Simulation summary

DFT-PBE gives rhombohedral scandium niobium antimonide (Sc$_{2}$NbSb$_{3}$) in R-3m, no. 166 a ΔE$_{f}$ of -0.62 eV atom⁻¹.

at 0 K, r²SCAN gives AsNaP2Se6 in R3, no. 146 a maximum r$_{ij}$^S of 6.61 pm/V, a max. n³r^S of 146.2 pm/V and a maximum clamped electro-optic figure of merit n³r/ε (ε along the field) of 6.52 pm/V.

hybrid DFT (HSE06) gives BiBr6NaRb2 in Fm-3m, no. 225 a calculated minimum vertical gap between the valence and conduction bands of 4.11 eV.

hybrid DFT (HSE06) predicts that elpasolite Rb$_{2}$NaErF$_{6}$ (remark: 4f levels left out) has a calculated E$_{gap}$ of 8.89 eV.